r2SCAN meta-GGA predicts that MgZnO₂ (space group 26, Pmc2₁) with an Ce concentration of 6.6×10²⁰ cm⁻³ on Mg sites (3.12% of them) (ordered alloy, neutral dopants in a periodic supercell, undoped r2SCAN lattice parameters, without SOC) (remark: the same calculation in HSE06 missed its lab check) has a Burstein–Moss shift of the undoped host at the same electron concentration in the rigid-band approximation of 0.760 eV, an optical mass for the same number of electrons added to the frozen bands of the undoped host of 0.439 m0 and a rigid-band unscreened plasma energy of the pristine host at equal electron density of 1.44 eV. TASK on r2SCAN geometries predicts that InSb (F-43m) with Ge replacing 3.12% of the In atoms (4.5×10²⁰ cm⁻³) (periodically repeated neutral impurity, at the pure host's r2SCAN+rVV10 lattice constants, SOC not included) (remark: the same calculation in HSE06 missed its lab check; the sampled k-points may miss some valleys) has an increase in the absorption threshold energy on adding the same number of electrons to the undoped host in jellium of 1.075 eV, a Drude effective mass of the pure host with as many conduction electrons on a homogeneous positive background of 0.191 m0 and an unscreened plasma energy ħω_p of the undoped host at the same electron density in jellium of 1.80 eV. r2SCAN meta-GGA predicts that the Ia-3 phase of In₂O₃ with silicon incorporated at 1.56% of its indium sites (4.8×10²⁰ dopants per cm³) (neutral dopant in a periodic supercell, site coordinated by 6 O, undoped r2SCAN lattice parameters, site symmetry -3, without SOC) (remark: the same calculation in HSE06 missed its lab check; another form is close in energy, and other methods may prefer it) has a Burstein–Moss shift of the undoped host at the same electron concentration in the rigid-band approximation of 0.854 eV, an optical mass for the same number of electrons added to the frozen bands of the undoped host of 0.329 m0 and a rigid-band unscreened plasma energy of the pristine host at equal electron density of 1.41 eV. HSE06 on r2SCAN geometries predicts that Zn₂SnO₄ (P₄₁₂₂) with F replacing 6.25% of the O atoms, i.e. 3.1×10²¹ F atoms per cm³ (ordered neutral dopant array, site next to 3 zinc and 1 tin atoms, undoped r2SCAN cell, site symmetry 1, no spin-orbit coupling) (remark: this method missed its lab check; another form is close in energy, and other methods may prefer it) has a Burstein–Moss shift of the undoped host at the same electron concentration in the rigid-band approximation of 1.940 eV, an optical mass for the same number of electrons added to the frozen bands of the undoped host of 0.567 m0 and a rigid-band unscreened plasma energy of the pristine host at equal electron density of 2.74 eV. LAK on r2SCAN geometries gives In-doped wurtzite CdS (P6₃mc) with 6.25% of the Cd sites replaced by In (1.2×10²¹ cm⁻³) (periodically repeated neutral impurity, at the pure host's r2SCAN+rVV10 lattice constants, SOC not included) (remark: the same calculation in HSE06 missed its lab check) a Burstein–Moss shift of the undoped host at the same electron concentration in the rigid-band approximation of 1.521 eV, an optical mass for the same number of electrons added to the frozen bands of the undoped host of 0.508 m0 and a rigid-band unscreened plasma energy of the pristine host at equal electron density of 1.84 eV. LAK on r2SCAN geometries gives CdTe (F-43m) with P replacing 3.12% of the Te atoms (4.5×10²⁰ cm⁻³) (periodically repeated neutral impurity, at the pure host's r2SCAN+rVV10 lattice constants, SOC not included) (remark: the same calculation in HSE06 missed its lab check) an energy upshift ΔE of the fundamental absorption edge of 0.214 eV, a free-hole optical mass m_opt of 0.635 m0 and a bare free-carrier plasmon energy of 0.990 eV. HSE06 on r2SCAN geometries predicts that cubic ZnS (F-43m) doped with I on 6.25% of the S sites (1.6×10²¹ cm⁻³) (neutral dopants in a periodic supercell, undoped r2SCAN lattice parameters, without SOC) (remark: this method missed its lab check) has a Burstein–Moss shift of the undoped host at the same electron concentration in the rigid-band approximation of 1.367 eV, an optical mass for the same number of electrons added to the frozen bands of the undoped host of 0.489 m0 and a rigid-band unscreened plasma energy of the pristine host at equal electron density of 2.12 eV. TASK on r2SCAN geometries predicts that InSb (F-43m) with C on 1.56% of the Sb sites (2.3×10²⁰ cm⁻³) (periodic array of neutral dopants, at the undoped r2SCAN+rVV10 lattice, no spin-orbit coupling) (remark: the same calculation in HSE06 missed its lab check) has a Burstein–Moss shift ΔE_BM (undoped host, rigid bands, same hole concentration) of 0.271 eV, a plasma effective mass of holes (undoped host, rigid bands, same carrier density) of 0.352 m0 and an unscreened plasma frequency ħω_p (rigid-band model of the undoped host, same hole density) of 0.939 eV. r2SCAN meta-GGA predicts that GaSb (F-43m) with 6.25% of the Ga atoms replaced by Zn (1.1×10²¹ cm⁻³) (periodically repeated neutral impurity, at the pure host's r2SCAN+rVV10 lattice constants, SOC not included) (remark: the same calculation in HSE06 missed its lab check) has a Burstein–Moss shift ΔE_BM (undoped host, rigid bands, same hole concentration) of 0.711 eV, a plasma effective mass of holes (undoped host, rigid bands, same carrier density) of 0.348 m0 and an unscreened plasma frequency ħω_p (rigid-band model of the undoped host, same hole density) of 2.09 eV. TASK on r2SCAN+rVV10 geometries predicts that MoTe₂ (2H polytype, P63/mmc) containing 5.4×10²⁰ Nb atoms per cm³ on 4.17% of its Mo lattice sites (layered bulk, periodic dopants (q = 0), undoped r2SCAN+rVV10 cell, w/o SOC) (remark: the same calculation in HSE06 missed its lab check; the sampled k-points may miss some valleys) has an energy upshift ΔE of the fundamental absorption edge of 0.054 eV, a free-hole optical mass m_opt of 1.22 m0 and a bare free-carrier plasmon energy of 0.783 eV. LAK on r2SCAN geometries gives ZnTe (F-43m) with P replacing 3.12% of the Te atoms (5.6×10²⁰ cm⁻³) (periodically repeated neutral impurity, at the pure host's r2SCAN+rVV10 lattice constants, SOC not included) (remark: the same calculation in HSE06 missed its lab check) a Burstein–Moss shift ΔE_BM (undoped host, rigid bands, same hole concentration) of 0.291 eV, a plasma effective mass of holes (undoped host, rigid bands, same carrier density) of 0.528 m0 and an unscreened plasma frequency ħω_p (rigid-band model of the undoped host, same hole density) of 1.21 eV. LAK on r2SCAN+rVV10 geometries predicts that γ-InSe (R3m) with 6.25 at.% of the Se sublattice occupied by As (1.1×10^21 cm^-3) (layered bulk, q = 0 dopants in a periodic supercell, site adjacent to 3 In on the −z side of its layer, cell fixed at the host r2SCAN+rVV10 lattice, dopant site 3m, spin-orbit coupling not included) (remark: the same calculation in HSE06 missed its lab check; another form is close in energy, and other methods may prefer it) has an energy upshift ΔE of the fundamental absorption edge of 0.581 eV. TASK on r2SCAN geometries predicts that Ge (Fd-3m) with Be on 1.56% of the Ge sites (6.8×10²⁰ cm⁻³) (periodic array of neutral dopants, at the undoped r2SCAN lattice, no spin-orbit coupling, conduction band edge taken at L) (remark: the same calculation in HSE06 missed its lab check) has an energy upshift ΔE of the fundamental absorption edge of 0.977 eV, a free-hole optical mass m_opt of 0.299 m0 and a bare free-carrier plasmon energy of 2.51 eV. HSE06 on r2SCAN geometries gives GaAs (F-43m) with 6.25% of the Ga atoms replaced by Hg (1.4×10²¹ cm⁻³) (neutral dopants in a periodic supercell, undoped r2SCAN lattice parameters, without SOC) (remark: this method missed its lab check) a Burstein–Moss shift ΔE_BM (undoped host, rigid bands, same hole concentration) of 0.652 eV, a plasma effective mass of holes (undoped host, rigid bands, same carrier density) of 0.428 m0 and an unscreened plasma frequency ħω_p (rigid-band model of the undoped host, same hole density) of 2.10 eV. TASK on r2SCAN+rVV10 geometries predicts that MoTe₂ (2H polytype, P63/mmc) containing 2.6×10²⁰ Nb atoms per cm³ on 2% of its Mo lattice sites (layered bulk, periodic dopants (q = 0), undoped r2SCAN+rVV10 cell, w/o SOC) (remark: the same calculation in HSE06 missed its lab check; the sampled k-points may miss some valleys) has an energy upshift ΔE of the fundamental absorption edge of 0.022 eV, a free-hole optical mass m_opt of 1.15 m0 and a bare free-carrier plasmon energy of 0.557 eV. TASK on r2SCAN+rVV10 geometries predicts that γ-InSe:As (R3m) with 3.12% of Se replaced by As (5.3 × 10^20 cm^-3) (layered bulk, q = 0 dopants in a periodic supercell, site adjacent to 3 In on the −z side of its layer, cell fixed at the host r2SCAN+rVV10 lattice, dopant site 3m, spin-orbit coupling not included) (remark: the same calculation in HSE06 missed its lab check; another form is close in energy, and other methods may prefer it) has an energy upshift ΔE of the fundamental absorption edge of 0.467 eV. r2SCAN meta-GGA predicts that GaSb (F-43m) with Ca replacing 3.12% of the Ga atoms (5.5×10²⁰ cm⁻³) (dopants neutral and periodically arranged, cell fixed at undoped r2SCAN+rVV10, Wyckoff site symmetry 3m, no SOC) (remark: the same calculation in HSE06 missed its lab check; another form is close in energy, and other methods may prefer it) has an energy upshift ΔE of the fundamental absorption edge of 0.434 eV, a free-hole optical mass m_opt of 0.351 m0 and a bare free-carrier plasmon energy of 1.47 eV. HSE06 on r2SCAN geometries gives Ia-3 In₂O₃ containing 1.9×10²¹ Br atoms/cm³ in place of 4.17% of the O atoms (neutral dopants in a periodic supercell, undoped r2SCAN lattice parameters, without SOC) (remark: this method missed its lab check) a Burstein–Moss shift of the undoped host at the same electron concentration in the rigid-band approximation of 1.735 eV, an optical mass for the same number of electrons added to the frozen bands of the undoped host of 0.440 m0 and a rigid-band unscreened plasma energy of the pristine host at equal electron density of 2.45 eV. LAK on r2SCAN geometries gives CdTe (F-43m) with Na on 1.56% of the Cd sites (2.3×10²⁰ cm⁻³) (periodic array of neutral dopants, at the undoped r2SCAN+rVV10 lattice, no spin-orbit coupling) (remark: the same calculation in HSE06 missed its lab check) a Burstein–Moss shift ΔE_BM (undoped host, rigid bands, same hole concentration) of 0.164 eV, a plasma effective mass of holes (undoped host, rigid bands, same carrier density) of 0.604 m0 and an unscreened plasma frequency ħω_p (rigid-band model of the undoped host, same hole density) of 0.718 eV. r2SCAN meta-GGA gives GaSb (F-43m) with 6.25% of the Ga atoms replaced by Si (1.1×10²¹ cm⁻³) (periodically repeated neutral impurity, at the pure host's r2SCAN+rVV10 lattice constants, SOC not included) (remark: the same calculation in HSE06 missed its lab check; the sampled k-points may miss some valleys) an increase in the absorption threshold energy on adding the same number of electrons to the undoped host in jellium of 0.699 eV, a Drude effective mass of the pure host with as many conduction electrons on a homogeneous positive background of 0.204 m0 and an unscreened plasma energy ħω_p of the undoped host at the same electron density in jellium of 2.73 eV. r2SCAN meta-GGA gives hexagonal InN (P63mc) with Ge substituting for 6.25% of the In atoms (2.0×10²¹ cm⁻³) (neutral dopants in a periodic supercell, undoped r2SCAN lattice parameters, without SOC) (remark: the same calculation in HSE06 missed its lab check) an increase in the absorption threshold energy on adding the same number of electrons to the undoped host in jellium of 2.300 eV, a Drude effective mass of the pure host with as many conduction electrons on a homogeneous positive background of 0.577 m0 and an unscreened plasma energy ħω_p of the undoped host at the same electron density in jellium of 2.19 eV. LAK on r2SCAN geometries gives InSb (F-43m) with Te replacing 6.25% of the Sb atoms (9.0×10²⁰ cm⁻³) (periodically repeated neutral impurity, at the pure host's r2SCAN+rVV10 lattice constants, SOC not included) (remark: the same calculation in HSE06 missed its lab check; the sampled k-points may miss some valleys) an increase in the absorption threshold energy on adding the same number of electrons to the undoped host in jellium of 1.058 eV, a Drude effective mass of the pure host with as many conduction electrons on a homogeneous positive background of 0.209 m0 and an unscreened plasma energy ħω_p of the undoped host at the same electron density in jellium of 2.44 eV. r2SCAN on r2SCAN+rVV10 geometries predicts that γ-InSe:Zn (R3m) with 2% of In replaced by Zn (3.4 × 10^20 cm^-3) (bulk layered material, dopants in the neutral charge state, periodically repeated, on the site beside 3 Se and 1 In below the midplane of its layer (along z), pristine-host r2SCAN+rVV10 cell, 3m point symmetry, without SOC) (remark: the same calculation in HSE06 missed its lab check; another form is close in energy, and other methods may prefer it) has an energy upshift ΔE of the fundamental absorption edge of 0.414 eV, a free-hole optical mass m_opt of 0.499 m0 and a bare free-carrier plasmon energy of 0.969 eV. TASK on r2SCAN geometries gives Br:CdS in the wurtzite (P6₃mc) structure at [Br] = 2.8×10²⁰ cm⁻³, i.e. 1.39% of the S sites (periodically repeated neutral impurity, at the pure host's r2SCAN+rVV10 lattice constants, SOC not included) (remark: the same calculation in HSE06 missed its lab check) a Burstein–Moss shift of the undoped host at the same electron concentration in the rigid-band approximation of 0.664 eV, an optical mass for the same number of electrons added to the frozen bands of the undoped host of 0.332 m0 and a rigid-band unscreened plasma energy of the pristine host at equal electron density of 1.07 eV. LAK on r2SCAN geometries predicts that germanium (space group Fd-3m) substitutionally doped with cadmium to 6.8×10²⁰ atoms/cm³ (1.56 atomic percent) (neutral dopants on a regular lattice, r2SCAN cell of the dopant-free crystal, SOC off, L valley used for the CBM) (remark: the same calculation in HSE06 missed its lab check; the band is ill-defined at some k-points; the Fermi level is uncertain) has an energy upshift ΔE of the fundamental absorption edge of 0.550 eV. TASK on r2SCAN geometries predicts that heavily O-doped InN (P6₃mc) at a doping level of 4.5×10²⁰ cm⁻³ (1.39% of N replaced) (neutral dopants in a periodic supercell, undoped r2SCAN lattice parameters, without SOC) (remark: the same calculation in HSE06 missed its lab check) has a Burstein–Moss shift of the undoped host at the same electron concentration in the rigid-band approximation of 1.279 eV, an optical mass for the same number of electrons added to the frozen bands of the undoped host of 0.308 m0 and a rigid-band unscreened plasma energy of the pristine host at equal electron density of 1.41 eV. r2SCAN meta-GGA gives gallium-doped Zn₂SnO₄ (P₄₁₂₂) (Ga on 3.12% of Zn sites, 7.7 × 10²⁰ Ga atoms per cm³) (neutral dopant in a periodic supercell, site coordinated by 6 O, undoped r2SCAN lattice parameters, site symmetry 2, without SOC) (remark: the same calculation in HSE06 missed its lab check; another form is close in energy, and other methods may prefer it) a Burstein–Moss shift of the undoped host at the same electron concentration in the rigid-band approximation of 0.963 eV, an optical mass for the same number of electrons added to the frozen bands of the undoped host of 0.399 m0 and a rigid-band unscreened plasma energy of the pristine host at equal electron density of 1.63 eV. r2SCAN meta-GGA predicts that rutile GeO2 (P42/mnm) with Ta on 6.25% of the Ge sites (2.2×10²¹ cm⁻³) (periodic array of neutral dopants, at the undoped r2SCAN lattice, no spin-orbit coupling) (remark: the same calculation in HSE06 missed its lab check; dopant states pin the Fermi level, so the carrier count is an estimate) has a Burstein–Moss shift of the undoped host at the same electron concentration in the rigid-band approximation of 0.458 eV, an optical mass for the same number of electrons added to the frozen bands of the undoped host of 0.323 m0 and a rigid-band unscreened plasma energy of the pristine host at equal electron density of 0.875 eV. LAK on r2SCAN geometries predicts that InSb (F-43m) with Cd replacing 6.25% of the In atoms (9.0×10²⁰ cm⁻³) (periodically repeated neutral impurity, at the pure host's r2SCAN+rVV10 lattice constants, SOC not included) (remark: the same calculation in HSE06 missed its lab check) has an energy upshift ΔE of the fundamental absorption edge of 0.592 eV, a free-hole optical mass m_opt of 0.406 m0 and a bare free-carrier plasmon energy of 1.75 eV. r2SCAN meta-GGA gives R3m-structured InGaZnO₄ with 4.9×10²⁰ Ti atoms per cubic centimeter in place of 4% of its In atoms (Ga and Zn on separate crystal planes, periodically arranged neutral dopants, cell fixed to the undoped r2SCAN one, spin-orbit interaction omitted) (remark: the same calculation in HSE06 missed its lab check) a Burstein–Moss shift of the undoped host at the same electron concentration in the rigid-band approximation of 0.794 eV, an optical mass for the same number of electrons added to the frozen bands of the undoped host of 0.354 m0 and a rigid-band unscreened plasma energy of the pristine host at equal electron density of 1.38 eV. HSE06 on r2SCAN geometries gives P-4m2 GaAlAs₂ with 6.8×10²⁰ Mg atoms/cm³ occupying 6.25% of the Al positions (ordered alloy, neutral dopants in a periodic supercell, undoped r2SCAN lattice parameters, without SOC) (remark: this method missed its lab check) a Burstein–Moss shift ΔE_BM (undoped host, rigid bands, same hole concentration) of 0.254 eV, a plasma effective mass of holes (undoped host, rigid bands, same carrier density) of 0.470 m0 and an unscreened plasma frequency ħω_p (rigid-band model of the undoped host, same hole density) of 1.42 eV. HSE06 on r2SCAN geometries gives CdTe (F-43m) with Cl on 6.25% of the Te sites (9.0×10²⁰ cm⁻³) (periodic array of neutral dopants, at the undoped r2SCAN+rVV10 lattice, no spin-orbit coupling) (remark: this method missed its lab check; the sampled k-points may miss some valleys) an increase in the absorption threshold energy on adding the same number of electrons to the undoped host in jellium of 1.288 eV, a Drude effective mass of the pure host with as many conduction electrons on a homogeneous positive background of 0.354 m0 and an unscreened plasma energy ħω_p of the undoped host at the same electron density in jellium of 1.88 eV.